First-principles data

An N atom (in C4H12N2Ti; bonded to 2 C and Ti) of the adsorbed product of the step Ti(NMe2)3* → Ti(NMe2)2* + NMe2* (earlier: Ti(NMe2)4 dissociates at its bond to NMe2) on bare Ir(111) surface (surface coverage 0.98 nm⁻²) was studied in PBEsol ΔSCF on r²SCAN+rVV10 geometries (remark: its lab check passed, but had no case like this; the product may have lower forms), where its N 1s BE (vs. EF, one-point calibration to experiment) equals 397.79 eV.

A zinc atom occupying a niobium lattice site in Nb4N3 (I4/mmm, #139) (most favorable crystallographically distinct site, rich conditions limited only by the pure elements or spontaneous vacancies, no other intermetallics or compounds included) was studied in optB86b-vdW on r²SCAN geometries (remark: not checked against measurements), where its Zn impurity formation energy in the Nb-rich limit, referenced to bulk Zn equals 2.28 eV and its Zn impurity formation energy in the N-rich limit, referenced to bulk Zn equals 0.27 eV.

Within r²SCAN ΔSCF on r²SCAN+rVV10 geometries, a C atom (bonded to H and 2 C, and to Pd of the surface; one of 3 alike) of intact adsorbed pyridine on bare Pd(111) surface (surface coverage 0.95 nm⁻²) (remark: not checked against measurements) is found to have a core-level C 1s binding-energy shift (relative to C bonded to H and 2 C in gaseous pyridine, a mean over 3 such atoms, after adding the adsorbate-free surface's work function) of -1.31 eV, an initial-state part of the C 1s shift (relative to C bonded to H and 2 C in gaseous pyridine, a mean over 3 such atoms, after adding the adsorbate-free surface's work function) of 1.72 eV and a final-state (screening) part of the C 1s shift (relative to C bonded to H and 2 C in gaseous pyridine, a mean over 3 such atoms, after adding the adsorbate-free surface's work function) of -3.03 eV.

One N2 molecule in amorphous Ta3N5 was studied in r²SCAN+rVV10 (remark: not checked against measurements; a learned potential made the glass; for the intact gas, which may also react with the glass), where its E(host + gas) − E(host) − E(free gas) at the most stable site (median of 5 cells) equals 1.19 eV and its zero-point-corrected solution energy at the lowest-energy site (gas-phase reference, negative when bound, median over 5 cells) equals 1.26 eV.

gaseous ScCp2(SiH3) (name: bis(cyclopentadienyl)(silyl)scandium) was studied in binary-encounter-Bethe (BEB) theory on Hartree-Fock orbitals with an ωB97M-V threshold (remark: not checked against measurements), where its total electron-impact ionization cross section Q_ion(50 eV) equals 28.2 Å², its total electron-impact ionization cross section Q_ion(70 eV) equals 29.3 Å², its total electron-impact ionization cross section Q_ion(100 eV) equals 28.2 Å², its total electron-impact ionization cross section Q_ion(200 eV) equals 22.0 Å², its total electron-impact ionization cross section Q_ion(500 eV) equals 12.7 Å² and its total electron-impact ionization cross section Q_ion(1000 eV) equals 7.69 Å².

An O atom (neighbours Zn at 1.92 Å (which has 4 O), Ga at 2.06 Å (5 O), In at 2.11 Å (6 O), In at 2.12 Å (6 O)) in amorphous phase of In-Ga-Zn-O with 3:1:2 cation stoichiometry (melt-quench model no. 7, without defects, 1 eV smearing, energy calibration from the experimental ZnO peak position) was studied in LAK with a full core hole on r²SCAN geometries (remark: such values missed their lab check; a learned potential made the glass), where its rising-edge energy at 0.25 Mb in the O K-edge absorption spectrum equals 532.11 eV, its centre of gravity of the oxygen K-edge X-ray absorption spectrum over 528–548 eV equals 538.93 eV, its O K-edge XAS peak position (1st of 3 peaks) equals 533.7 eV, its photon energy of O K-edge absorption peak 2 of 3 equals 538.8 eV and its O K-edge absorption peak energy (3rd of 3 peaks) equals 546.0 eV.

An In atom (with a share of the trapped electrons; neighbours O at 2.12, 2.16, 2.30 and 2.32 Å; nearest metal Ga at 2.66 Å; 1.63 Å from the defect) at an O vacancy holding one H (charge -1; as H on metal; the missing O was bonded to 1 In, 1 Ga and 2 Zn; nearest metals In at 1.6 Å, Ga at 1.6 Å, Zn at 2.5 Å, Ga at 2.9 Å and Zn at 2.9 Å) in amorphous phase of In-Ga-Zn-O with 1:1:2 cation stoichiometry was studied in DFT-r2SCAN (remark: a learned potential made the glass; metals trap two of the electrons, and in HSE06 such forms are almost never as stable as charge +1), where its gain ΔNs in sphere-integrated s-state occupation, referenced to the same atom in the defect-free system equals 0.13.

The reaction CCTBA → CO* + C11H10Co2O5* (dissociative adsorption) on pristine Ta(110) surface (surface supercell of 1.23 nm²) was studied in r²SCAN+rVV10, where its R(Co-C) in the transition-state geometry, bond broken equals 2.84 Å and its lower bound on the imaginary frequency of the transition state equals 54 cm^-1.

Within r²SCAN+rVV10//rev-vdW-DF2, SiH2I2(ads) → SiHI2(ads) + H(ads) on iPr-amd-precovered (1.3 nm⁻²) Ni/Si-terminated NiSi(111) (1.54 nm² cell, iPr-amd: N,N'-diisopropylacetamidinate) (remark: not checked against measurements; an adsorbed state may be short-lived) is found to have a reaction energy with each species adsorbed separately of -1.44 eV.

Within LC-ωPBE-D3(BJ)/SMD//B3LYP-D4, the aqueous cleavage of the Si-N bond of Si(NH2)F2-NHSiH3 (a cluster model of silicon nitride) by the HO2⁻ anion with its O-O bond intact (with 3 extra explicit water molecules and 1 M etchant, via an associative route other than the lowest route identified) (remark: this method missed its lab check; ωB97M-V's Si-N barriers are far below those from measured etch rates) is found to have an effective activation Gibbs energy at 25 °C (maximum rise above the lowest preceding minimum, reactants included) of 44.6 kJ mol⁻¹.

Within LAK on r²SCAN geometries, an O atom (bonded to 3 In and 1 Zn; 2.91 Å from the defect) at interstitial H (charge -1; as a hydroxyl; nearest metals In at 2.7 Å, In at 2.7 Å, In at 2.7 Å, In at 2.8 Å and Ga at 3.1 Å) in amorphous In-Ga-Zn oxide (In:Ga:Zn = 3:1:1) (remark: such values missed their lab check; a learned potential made the glass; metals trap two of the electrons, and in HSE06 such forms are almost never as stable as charge +1; includes a lasting rearrangement of the glass) is found to have a C_Q(¹⁷O) of 3.28 MHz.

A Cl atom (bonded to Si; accepting an H bond from O) of intact adsorbed Si2Cl6 on hydroxylated (-111) face of monoclinic-phase ZrO2 bearing 4.5 bridging OH groups per square nanometer (surface coverage 0.75 nm⁻²) was studied in PBEsol ΔSCF on r²SCAN+rVV10 geometries (remark: not checked against measurements; partly dissociated, with a bond stretched by over 18%; a bond of the surface opens), where its ΔBE(Cl 2p3/2) vs. Cl bonded to Si in Si2Cl6(g) equals -3.38 eV.

Within r²SCAN on HSE06 geometries, a chromium atom occupying an indium lattice site in bixbyite indium oxide (Ia-3, #206) (charge +2, spin 1/2, on the In site with 6 O at a mean 2.19 Å, about C2 symmetry, nucleus: In with 6 O at 2.09 to 2.37 Å, 3.86 Å from the atom with the most spin, mean of 2 alike) is found to have a ¹¹⁵In nuclear quadrupole coupling constant of -182 MHz and a Voronoi spin population of the atom of 0.001 electrons.

A selenium substitutional in diamond (carbon) (total magnetic moment 1 μB for q = -1 and 0 μB for q = -2, metastable configuration at q = -1) was studied in DD-r²SCAN, where its ΔQ (-1/-2) equals 1.87 amu^½ Å and its max. atomic displacement, -1/-2 equals 0.29 Å.

HCHO* → HCO* + H* on Ru(0001) precovered with 1.3 dmbd nm⁻² (1.59 nm² cell, dmbd: 2,3-dimethylbutadiene) was studied in harmonic transition-state theory on r²SCAN+rVV10//rev-vdW-DF2 (remark: the same calculation in rev-vdW-DF2 missed its lab check on clean surfaces' barriers), where its log10 of the forward rate coefficient in s⁻¹ at 200 °C equals 13.0, its log10 of the forward rate coefficient in s⁻¹ at 300 °C equals 13.1 and its log10 of the forward rate coefficient in s⁻¹ at 400 °C equals 13.1.

Calcium interstitial migration in rutile germanium dioxide (P42/mnm, #136) (path: the lowest for long-range travel along one line, charge +2) was studied in DFT-HSE06 (remark: a rival form or path lies close; not checked against measurements), where its migration volume ΔVm = ∂Em/∂P equals 2.8 Å3, its slope of migration energy vs. tensile biaxial strain in the (001) plane equals -307 meV/%, its lower limit over orientations of the slope of hopping barrier versus tensile strain, uniaxial loading along [100] equals -136 meV/% and its (∂Em/∂ε)_max over orientations, uniaxial stress along [100], tension positive equals -33 meV/%.